At the r²SCAN level, the (001) surface of Mn6Co5Ni (Immm) (12.0 Å film) shows an avg. NN distance rNN of 2.460 angstrom, a separation of the film's two opposite outermost atomic planes of 10.26 angstrom and a shortest interatomic distance d_min of 2.445 angstrom. According to optPBE-vdW, Y2Pd4ZnSi3 (P-4m2, no. 115) has a near-Fermi-level density of states (DOS, window half-width ≈ 0.4 eV) of 0.531 states/eV per atom. According to r²SCAN, a neutral Rh-on-Ca antisite in Ca2Rh3P (R-3m) (24-atom cell) has a mean radial shift ⟨Δr⟩ of the defect's first neighbours (negative if inward) of -0.086 angstrom and a largest displacement magnitude among host-lattice atoms of 0.183 angstrom. At the PBEsol level, a neutral interstitial H atom (H_i) in CaFeTeO6 (P312, no. 149) (supercell of 27 atoms) shows a calculated energy of the lowest unoccupied state relative to the highest occupied state of 0.000 eV. According to HSE06, N substituting for P in IrPTe (Pbca) (1 in 8) (remark: doubtful: it includes the strain energy of another functional's geometry) has a substitution energy E_sub of 4.0 eV. According to PBEsol, Sn2SiN4 (Imma) has a formation energy per atom of -0.2 eV per atom. At the optB88-vdW level, La2Ir3CuAl4 (C222, no. 21) shows a near-Fermi-level density of states (DOS, window half-width ≈ 0.4 eV) of 0.683 states/eV per atom. According to HSE06, the (11-20) Ba2Pd6CuP surface (R-3m, no. 166) (6.8-Å-thick slab) (remark: doubtful: it includes the strain energy of another functional's geometry) has an E_surf of 0.7 J/m^2. At the HSE06 level, an In dopant on a Ga site (In_Ga) in Mg2Zn3Ga4 (Fmmm, no. 69) (1-in-16 replacement) shows a substitution energy E_sub of 0.1 eV. According to r²SCAN, a (100) film of PtPdZn4 (about 8 Å thick (on the ordered crystal's own axes), with Cd for the outermost Zn) has a near-Fermi-level density of states (DOS, window half-width ≈ 0.2 eV) of 0.332 states/eV per atom. According to HSE06, P substituting for Se in NiCo2Se4 (I41/amd) (1 in 16) (remark: doubtful: it includes the strain energy of another functional's geometry) has a substitution energy E_sub of 0.9 eV. According to BEEF-vdW, Sr2Ag4TeS3 (Amm2, no. 38) has an electron effective mass m* of 0.14 m_0.